First-principles data

Crystal; Symmetry; Case; Functional; Remark; Result
amorphous Al2O3 with 7.2 F per nm²; -; "surface O atom (bonded to Al, and to Si of the adsorbate; level with the adsorbate-free surface's top heavy atom) beside intact adsorbed SiF4, coverage 0.90 per nm²"; r²SCAN on r²SCAN+rVV10 geometries; "one small patch, and a learned potential made the glass; the surface is metastable, as it has a lower form; at best metastable, as a reacted form is lower; a bond of the surface opens"; "ground-state q_Bader(O) -1.60 e; Bader charge of O with the core hole (hole charge included) -0.86 e"
CoSi₂; Fm3̄m; Sbᵢ; LAK + defect scattering theory; "not checked against measurements; may not be converged with the cell's size"; dρ_0/dc (c → 0) 8.75 μΩ cm per at.%
otherwise H-covered Si(001)-2×1; -; reaction GeH3CH3(g) → GeH2CH3* + H* (dissociative adsorption) at the two atoms of one dimer (bare Si and bare Si), 2.36 nm² cell; HSE06-D3(BJ)//r²SCAN+rVV10 with a ωB97M-V cluster correction; not checked against measurements; "pre-reaction adsorption energy, negative when bound -0.56 eV; product energy referenced to the separated reactants -2.65 eV"
a Si dangling bond (backed by two C and one N) near the interface of nitrided SiO2 on 4H-SiC(11-20); -; 0.6 Å into the 4H-SiC from interface 1, total charge +1, reaction: Si-H + H in a bond of the channel → bare Si + H2; HISS; "one path at one site in one model; the bonds that change differ from those named; the same calculation in HSE06 missed its lab check"; "energy of the initial state relative to the neutral dangling bond alone, H2 in the gas and a hole at the valence edge of 4H-SiC -1.69 eV; energy of the transition state relative to the neutral dangling bond alone, H2 in the gas and a hole at the valence edge of 4H-SiC -0.76 eV; energy of the final state relative to the neutral dangling bond alone, H2 in the gas and a hole at the valence edge of 4H-SiC -1.84 eV"
amorphous InGaZnO₄; -; O atom (neighbours In at 2.06 Å (which has 4 O), Zn at 2.16 Å (5 O), In at 2.21 Å (6 O), In at 2.24 Å (6 O)), defect-free, quenched sample 8; DFT-r2SCAN; "not checked against measurements; a learned potential made the glass"; initial-state O 1s binding energy relative to the average for oxygen in the defect-free film -0.17 eV
scission of surface-bound CH₂NH into surface-bound CH₂ and NH on Mo(110); -; -; rev-vdW-DF2; this method missed its lab check; "E_TS − E_IS, with the adsorbed reactant as initial state 0.73 eV; E_TS relative to the gas-phase reactant -1.93 eV"
La-substituted wurtzite AlN (8.33% cation-site substitution); -; stress-free, one quasi-random Al44La4N48 cell; r²SCAN+rVV10; not checked against measurements; "unit-cell edge length a 3.179 Å; unit-cell dimension along the c axis 5.075 Å"
the Lu adatom on Lu-terminated C15 Al2Lu(100); -; ideal cut, lowest-energy termination; DFT-PBEsol; "the same calculation in r2SCAN missed its lab check on pure metals' adatoms; its lowest form is Lu on Al's site plus Al adatom; this ideal face wouldn't be stable in equilibrium"; "hopping barrier in the slower of two perpendicular in-plane directions 1.34 eV; activation energy of diffusion, formation plus migration (along the slower of two perpendicular surface axes, stoichiometric crystal at 300 °C) 1.87 eV; migration barrier counted from the lowest metastable state on its path (along the slower of two perpendicular surface axes) 0.96 eV; E_m (faster of two perpendicular surface axes) 0.99 eV; activation energy of diffusion, formation plus migration (along the faster of two perpendicular surface axes, stoichiometric crystal at 300 °C) 1.52 eV; migration barrier counted from the lowest metastable state on its path (along the faster of two perpendicular surface axes) 0.61 eV"
clean Si0.5Ge0.5(001)-2×1, strained to the lattice of Si (−2.0%); -; reaction SiH3CH3(g) → SiH2CH3* + H* (dissociative adsorption) at the two atoms of one dimer (bare Ge and bare Ge), 2.36 nm² cell; r²SCAN+rVV10; one random arrangement of the alloy; "ZPE shift of the forward reaction barrier, from the adsorbed state -0.04 eV; ZPE contribution to the saddle-point energy relative to the separated reactants -0.02 eV; change in zero-point energy on adsorption, before reaction 0.02 eV; ΔZPE of reaction (separated reactants → product) 0.02 eV"
TS1 structure on the aqueous-phase pathway for Si–N scission of Si(CH₃)(OH)₂-NHSiH₃ (a molecular model of SiCN) by the HF₂⁻ anion; -; "3 further explicit waters, etchant at 1 mol/L, associative path; at this point: Si-F forms"; ωB97M-V/SMD//B3LYP-D4; -; "bond order (Wiberg) of the Si–N linkage to the departing fragment 0.50; IAO-derived charge of the silicon center 1.77 e; intrinsic atomic orbital (IAO) charge of the departing nitrogen -0.96 e; Wiberg bond index (WBI) for the incipient Si–F bond 0.15"
gas-phase Cl-loss channel [SeCl(SH)]⁺ → [Se(SH)]⁺ + Cl; -; -; ωB97M-V//ωB97X-D3(BJ); "not checked against measurements; a ground state's spin is unsure"; 0 K dissociation energy 2.53 eV
breaking of the Ge-O bond in a cluster model of GeO₂, GeCl(OH)₂-OGeH₃, on reaction with H₃PO₄ in the aqueous phase; -; 3 further explicit waters, etchant at 1 mol/L, associative path; r²SCAN-D4/SMD//B3LYP-D4; "this method missed its lab check; in ωB97M-V/SMD it lies below a neighboring minimum, so is no barrier from that side"; Gibbs free energy of TS3 (Ge-O bond cleavage) relative to the separated reactants at 25 °C 22.1 kJ/mol